Computed values

| compound | symmetry | system | method | remark | result |
|---|---|---|---|---|---|
| intermetallic RuMo3 | P21/m | - | SCAN | - | density of states within about 0.2 eV of the Fermi level 0.824 states/eV per atom |
| Fe4B3 (iron boride) | C2/c | shear strain of +1.5% between the [001] and [010] directions | DFT-PBEsol | - | density of states within about 0.4 eV of the Fermi level 0.685 states/eV per atom; spin polarisation near the Fermi level -31.00 %; largest spin moment on one atom 1.718 μB; energy relative to the unstrained cell 0.745 meV/atom; shear stress 1.931 GPa |
| Ca2TeF2 | P-3m1 | -0.5% isotropic strain within the (11-20) plane | DFT (r2SCAN) | - | volume 21 Å³ per atom |
| MnHfF6 (manganese hafnium fluoride) | Fm-3m | tetrahedral spin order | LDA+U | - | largest spin moment on one atom 4.678 μB; energy relative to the parallel start -1.245 meV per Mn atom |
| SrFeAlSe4 (strontium iron aluminum selenide) | P4/nbm | 3 GPa | WC | - | density of states within about 0.4 eV of the Fermi level 0.442 states/eV per atom; spin polarisation near the Fermi level -12.46 %; largest spin moment on one atom 3.223 μB |
| K3MnO4 (potassium manganese oxide) | I-42m | - | PBEsol+U | - | largest spin moment on one atom 1.891 μB |
| Al3B4Sb5As2 | Imm2 | - | PET-OMAD-S (machine-learned potential) | without LO-TO splitting | highest zone-center phonon frequency 595 cm⁻¹ |
| POF | P21 | +2.4% uniaxial strain parallel to [001] | HSE06+D3 | - | lattice constant a 4.749 Å; lattice constant b 4.411 Å; lattice constant c 5.126 Å; density 2.145 g/cm³; mean distance to the nearest neighbour 1.593 Å; shortest distance from O to its first shell of neighbours 1.605 Å |